Calculations on the band of the antisymmetric Si-C stretch of CH3 bonded to Si (mixed with the rock of CH3 bonded to Si; one mode per cell) at the reacting site after the step Si-H* + SiMe3Cl → Si-SiMe3* + HCl on (2×1)-reconstructed Si(100) surface with each dimer atom capped by a single H (cell area 1.2 nm²) with PBEsol (remark: not checked against measurements; the product may have lower forms) yield an infrared intensity (per cell, field normal to the surface) of 0.0 km/mol. With ωB97M-V/C-PCM//B3LYP-D4, we obtain for NH3-assisted hydrolysis of the Si–N bond in the silicon nitride cluster model Si(NH2)2F-N(SiH3)2 in aqueous solution (1 M etchant, 3 more waters treated explicitly, associative channel) (remark: this method missed its lab check; the change with temperature is unreliable; probably overstates the barrier, as another protonated group would leave first; ωB97M-V's Si-N barriers are far below those from measured etch rates) a log10 of the Eyring rate per bond in s⁻¹ (80 °C, 1 mol/L of etchant) of 1.1. With rev-vdW-DF2, we obtain for the band of the antisymmetric C-H stretch of CH3 bonded to Si (4 modes per cell) at the reacting site after the step O-H* + SiMe3(OEt) → O-SiMe2(OEt)* + CH4 on (101)-oriented alpha-cristobalite SiO2 with 4.9 Q3 Si-OH surface sites per nm² (cell area 1.6 nm²) (remark: such values missed their lab check in r2SCAN+rVV10; the product may have lower forms) a harmonic wavenumber (intensity-weighted mean) of 3019 cm-1. Calculations on interstitial-type O defect near the boundary of non-crystalline Al2O3 on non-crystalline SiO2 (d = 2.0 Å from interface 1 (a-Al2O3 side), Al_1O_1 neighbour shell at q = +1, Al_3 at q = -2, E_F = E_V of a-Al2O3, O2 molecule reservoir) with r2SCAN (remark: one site in one model; includes a wider rearrangement of the stack; not converged with the cell's size; its depth differs with its charge; not checked against measurements) yield a formation energy (charge -1) of 0.88 eV and a formation energy (charge -2) of 1.65 eV. Calculations on vacancy-mediated migration of indium in WC in P-6m2, no. 187 (substituting for C, as a complex with a vacant C site) with r2SCAN (remark: not checked against measurements) yield a solute-vacancy binding energy (positive if they attract) of 0.54 eV. With HSE06, we obtain for the carbon–tin complex (C_O–Sn_Hf) in baddeleyite-type HfO2 (charge +1, spin 1/2, on the O site with 3 Hf at a mean 2.08 Å, about C1 symmetry, nucleus: Sn with 5 O at 2.06 to 2.19 Å and 1 C at 2.14 Å, part of the defect, 2.14 Å from the atom with the most spin) (remark: this charge is never the stable one; the isotropic part lacks core polarization) an isotropic ¹¹⁹Sn hyperfine coupling a of 739 MHz and an axial ¹¹⁹Sn hyperfine coupling b (A∥ = a + 2b) of 9.57 MHz. Calculations on an isolated GaN(100) slab of 8 cation planes built from the B1 (Fm-3m) phase (double-sided adsorption, 2 HF per side per (2×2) cell of 36 Å²) with r²SCAN+rVV10 (remark: not checked against measurements; the film left that phase as it relaxed, and what it became depends on the search; sensitive to the arrangement of H; the k-mesh can miss a band edge) yield an ionisation energy (mean of both faces) of 7.46 eV, an electron affinity (mean of both faces) of 5.68 eV and a calculated band gap (counting any surface states) of 1.77 eV. Calculations on the band of the C-H stretch of CH2 bonded to C and N (the higher in wavenumber of 2 such; one mode per cell) at the reacting site after the step Ge-H* + Hf(NEtMe)4 → Ge-Hf(NEtMe)3* + HNEtMe on (2×1)-reconstructed Ge(100) surface with each dimer atom capped by a single H (cell area 1.3 nm²) with r²SCAN+rVV10 (remark: not checked against measurements; the product may have lower forms) yield an infrared intensity (per cell, field normal to the surface) of 0.0 km/mol. Calculations on a rhodium-for-aluminum substitution (Rh_Al) in sapphire (Al2O3) (charge +1, spin 1/2, about C1 symmetry, nucleus: Al with 6 O at 1.83 to 2.01 Å, 2.84 Å from the atom with the most spin) with HSE06 yield a quadrupole coupling eQVzz/h of ²⁷Al of -2.55 MHz, a field-gradient asymmetry η of 0.29, a net spin on the atom (in its Voronoi cell) of 0.001 electrons and a net s spin on the atom (in its PAW sphere) of 0.001 electrons. Calculations on an H on metal at an O vacancy holding one H (charge -1; with two electrons trapped on metals) in amorphous oxide of In and Ga in the atomic ratio 1:5 with LAK on r²SCAN geometries (remark: such values missed their lab check, which had only other elements; a learned potential made the glass; some sites may ionize in a larger cell; some sites aren't minima in HSE06; some sites include a lasting rearrangement of the glass; most sites are probably less stable than at charge +1) yield a size of the quadrupole coupling C_Q of ²H (mean over the 8 sites where it's bonded to 1 In and 1 Ga) of 0.075 MHz. Calculations on H_i defect in amorphous In-Sn oxide, cation ratio In:Sn = 5:1 (155-atom model no. 2, E_F = E_CBM, chemical potential from ½H2) with HSE06 (remark: a learned potential made the glass; not checked against measurements; corrected for the glass's own relaxation) yield a formation energy at the most stable site (charge +1) of -1.86 eV. Calculations on a fluorine-for-oxygen substitution (F_O) in MgZnO2 in Pmc21, no. 26 (ordered alloy, 2a site coordinated by 2 Mg and 2 Zn at an average distance of 1.98 Å) with DD-RSH-CAM + a hydrogenic model with r²SCAN's band mass (remark: the host's gap may be too wide; this method missed its lab check) yield a transition level above valence band (+1/0) of 5.65 eV and a transition level below conduction band (+1/0) of 0.08 eV. With rev-vdW-DF2, we obtain for the reaction Al(C2H5)3* → Al(C2H5)2* + C2H5* on Al-terminated γ-TiAl(110) precovered with 3.7 N(CH3)2 per nm² (surface cell area 1.37 nm²) (remark: this method missed its lab check on clean surfaces' barriers; the barrier may be far too high, as the path may not begin at the reactant's lowest pose; the layer rearranges into a higher form than its reference, and a lower one may exist; getting through the layer probably has a higher barrier) an energy of the transition state relative to the gas-phase reactant of 0.15 eV. With PBEsol ΔSCF on r²SCAN+rVV10 geometries, we obtain for a Zr atom (in C7H11NZr; bonded to N and 5 C, and to 3 O of the surface) of the adsorbed product of the step O-H* + O-Zr(C5H5)(NMe2)2* → (O)2Zr(C5H5)(NMe2)* + HNMe2 (earlier: ZrCp(NMe2)3 binds at O-H and loses NMe2 as HNMe2) on hydroxylated hexagonal La2O3(0001) surface at a coverage of 10.0 OH nm⁻² (adsorption density 0.83 nm⁻²) (remark: its lab check passed, but had no case like this; one of several forms of this termination; the surface is metastable, as it has a lower form; its calibration, in a metal, may not carry over; the product may have lower forms; a little less sure, as it converged slowly; less sure for a transition metal in a compound) a core-level Zr 3d5/2 binding energy (from the vacuum level of the adsorbate-free surface, calibrated to one measured line) of 183.92 eV. With HSE06 ΔSCF on r²SCAN geometries, we obtain for the magnesium–lithium complex (Mg_Ga–Li_i) in GaAs (charge 0, atom: Li with 4 As at 2.48 to 2.51 Å, 1 Mg at 2.89 Å and 5 Ga at 2.89 to 2.92 Å, part of the defect) (remark: such values missed their lab check, which had only other elements; one k-point can split like atoms by about 0.3 eV) a core-level Li 1s binding-energy shift (relative to Li on Ga's site at charge -2) of 2.76 eV. With ωB97M-V//ωB97X-D3(BJ), we obtain for gaseous Ni(OH)(dmamp) (name: (1-dimethylamino-2-methyl-2-propoxo)(hydroxo)nickel) (remark: spin-contaminated) a O 2p share of the orbital emptied by vertical ionization of 30 %, a Ni 3d share of the orbital emptied by vertical ionization of 28 %, a N 2p share of the orbital emptied by vertical ionization of 23 %, a Ni 4s share of the orbital emptied by vertical ionization of 6 %, a H 1s share of the orbital emptied by vertical ionization of 5 % and a root-mean-square radius of the orbital emptied by vertical ionization of 1.8 Å.